{"formula": "methyl-terminated amorphous SiO₂ with residual OH (2.8 Si-CH₃ and 1.4 OH per nm²), a model of SiOCH", "case": "reaction Ru(PhEt)(Et-chd) → Ru(PhEt)* + Et-chd (Ru(PhEt)(Et-chd) = (1-ethyl-1,4-cyclohexadiene)(ethylbenzene)ruthenium) at a full inhibitor layer of bis(dimethylamino)dimethylsilane (bound by SiMe2(NMe2)2 + H* → SiC4H12N* + C2H7N; 0.7 per nm²), 1.45 nm² cell, gas at 10 Pa", "xc": "transition-state theory on HSE06-D3(BJ)//r2SCAN+rVV10", "remark": "not checked against measurements; a spectator ligand has slipped on or left its metal; no saddle was found; one patch of a glass that a learned potential made; the products lie above the transition state; the slab may have a lower form; with estimated vibrations", "log10 of the net rate per site in s⁻¹ at 150 °C, ignoring competing reactions": -37.0, "log10 of the net rate per site in s⁻¹ at 250 °C, ignoring competing reactions": -29.9, "log10 of the net rate per site in s⁻¹ at 350 °C, ignoring competing reactions": -25.1}